rev-vdW-DF2 predicts that an ordered monolayer of the phosphonic acid C6H7O3P (R-PO(OH)2 → RPO3* + H2, R = phenyl) on clean Al(111) (surface density 4.84 molecules per nm², 2 in each cell) (remark: not checked against measurements) has a work function of the bare surface of 4.26 eV.